{"compound": "TiV₃Mo₄Pd₄", "space_group": "I4mm, tetragonal", "method": "SevenNet-0 (machine-learned potential)", "bulk modulus [GPa]": 170}
{"compound": "ScGeSe (100) surface", "space_group": "P4/nmm, tetragonal", "system": "thickness t = 7.3 Å", "method": "N12", "computed minimum direct band gap [eV]": 0.291}
{"compound": "V₂MnSi₆", "space_group": "C222, orthorhombic", "method": "PET-OMat-S (machine-learned potential)", "heat of formation [eV/atom]": -0.42}
{"compound": "Ca3ZnAl3Ge2", "space_group": "P-62m", "system": "(10-10) surface, 6.0 Å film", "method": "r²SCAN", "average distance from each atom to its closest neighbor [Å]": 2.806, "film thickness t from the outermost nuclear positions [Å]": 5.316, "shortest nearest-neighbor distance [Å]": 2.688}
{"compound": "In3Ga3Se4Te2", "space_group": "Cm", "system": "sheet, 1 layer", "method": "HSE06@PBE", "computed minimum direct band gap [eV]": 2.006}
{"compound": "Cu₂ZrF₈ (101) surface", "space_group": "I422, tetragonal", "system": "thickness t = 9.4 Å", "method": "r²SCAN", "total magnetic moment per atom [Bohr magnetons per atom]": 0.18}
{"compound": "RhTe₆Br₃", "space_group": "R3̄c, rhombohedral", "method": "r²SCAN+rVV10", "computed largest energy gap near the Fermi level [eV]": 1.306, "computed occupied-unoccupied gap [eV]": 1.306}
{"compound": "AgCu₂SbSe₄", "space_group": "I4̄2m, tetragonal", "system": "neutral point defect Ag_{Se}, relative to the pure elements, supercell of 32 atoms", "method": "PET-OMAD-S (machine-learned potential)", "defect formation enthalpy ΔH_f [eV]": 1.18}
{"compound": "ZrTi₃N", "space_group": "Pm3̄m, cubic", "method": "r²SCAN", "DOS within ~0.4 eV of E_F [states/eV per atom]": 0.947}
{"compound": "SrPdNiZn (112̄0) surface", "space_group": "R3m, rhombohedral", "system": "thickness t = 4.3 Å", "method": "r²SCAN", "average distance from each atom to its closest neighbor [Å]": 2.533, "film thickness t from the outermost nuclear positions [Å]": 2.264, "shortest nearest-neighbor distance [Å]": 2.402}
{"compound": "HgZn2Te3", "space_group": "Cm", "system": "neutral Hg vacancy (site 1 of 2), 36-atom cell", "method": "HSE", "remark": "doubtful: the k-mesh, or the interpolation on it, may be too coarse", "computed largest energy gap near the Fermi level [eV]": 1.116, "net magnetic moment of the simulation cell (spin only) [μB]": 2, "maximum spin magnetic moment on a single atom [μB]": 0.188}
{"compound": "15R-SiC", "system": "point defect W_{Si} (site 4 of 5), 1/35 substitution", "method": "r²SCAN+D3(BJ)", "substitutional energy [eV]": 4.66}